LAK on r²SCAN geometries gives a Zn atom (bonded to 4 O; 3.35 Å from the defect) at an O vacancy holding two H (charge +2; as one H on metal and a hydroxyl; the missing O was bonded to 4 In; nearest metals In at 2.3 Å, In at 2.3 Å, In at 2.3 Å, In at 2.6 Å and Ga at 3.6 Å) in low-density a-InGaZnO4 model with ρ = 5.53 g·cm⁻³ (remark: such values missed their lab check; a learned potential made the glass) a zinc-67 quadrupolar coupling C_Q of 24.7 MHz.

r2SCAN predicts that a Zn atom (bonded to 4 O; 3.76 Å from the defect) at an O vacancy holding one H (charge +1; as H on metal; the missing O was bonded to 3 In and 1 Zn; nearest metals Zn at 2.0 Å, In at 2.1 Å, In at 2.2 Å, In at 2.7 Å and Zn at 2.8 Å) in amorphous indium-zinc oxide (1:3 In:Zn) (remark: such values missed their lab check; a learned potential made the glass) has a zinc-67 quadrupolar coupling C_Q of 9.6 MHz and a quadrupole asymmetry parameter η of 0.33.